Computed values

Crystal & Symmetry & Functional & Heat of formation [eV/atom] & experiment \\
\hline
monoclinic Rb$_2$CO$_2$(C$_2$O$_4$) & P2/m, No. 10 & DFT-r2SCAN & -1.55 & - \\
NbSCl & P21/m & DFT-r2SCAN & -1.41 & - \\
BaTi2Se4 & P-1 & DFT-r2SCAN & -1.64 & - \\
monoclinic Tl$_2$PtI$_5$Cl & P2$_1$, No. 4 & r2SCAN+rVV10 & -0.54 & - \\
orthorhombic LiCa$_3$Fe$_2$N$_3$ & Cccm, No. 66 & DFT-r2SCAN & -0.72 & - \\
orthorhombic ordered Ge$_{0.5}$Si$_{0.5}$HCl$_3$ & Pmc2$_1$, No. 26 & r2SCAN+rVV10 & -1.01 & - \\
cubic Mn$_2$Ga$_2$O$_7$ & Fd-3m, No. 227 & DFT-r2SCAN & -1.84 & - \\
hexagonal CaB$_2$C$_6$ & P6/mmm, No. 191 & DFT-r2SCAN & -0.22 & - \\
CrMoO4 & C2/m & DFT-r2SCAN & -2.26 & - \\
Li7N2F & R3m & DFT-r2SCAN & -0.92 & - \\
tetragonal CsHgCl$_3$ & I4/mcm, No. 140 & r2SCAN+rVV10 & -1.50 & - \\
tetragonal CsCuZnTe$_2$ & I-4m2, No. 119 & DFT-PBE & -0.55 & - \\
monoclinic K$_2$CuAuBr$_6$ & P2$_1$, No. 4 & r2SCAN+rVV10 & -0.96 & - \\
CsOH·4H2O & P1 & DFT-r2SCAN & -1.13 & - \\
Pb2ZnF6 & C2/c & DFT-HSE06 & -2.42 & - \\
monoclinic BeP$_2$O$_6$ & C2, No. 5 & DFT-r2SCAN & -2.46 & - \\
Cs2Pd2Se5 & Fmmm & HSEsol & -0.72 & - \\
hexagonal Y$_2$BeSi$_3$ & P6/mmm, No. 191 & DFT-r2SCAN & -0.71 & - \\
monoclinic FeCl$_2$ & P2$_1$/c, No. 14 & r2SCAN+rVV10 & -1.15 & FeCl2 (R-3m): formation enthalpy -341.79 kJ/mol (298.15 K) \\
Tl2AgCuTe2 & Pmn21 & r2SCAN+rVV10 & -0.20 & - \\
Ba3Hf2O7 & I4/mmm & DFT-r2SCAN & -3.54 & - \\
tetragonal SeO$_2$ & P4$_2$/mbc, No. 135 & r2SCAN+rVV10 & -0.75 & formation enthalpy -225.35 kJ/mol (298 K) \\
tetragonal CaCu$_2$Si$_2$ & I4/mmm, No. 139 & DFT-PBE & -0.41 & - \\
monoclinic RuP$_4$ & C2/c, No. 15 & DFT-PBE & -0.46 & - \\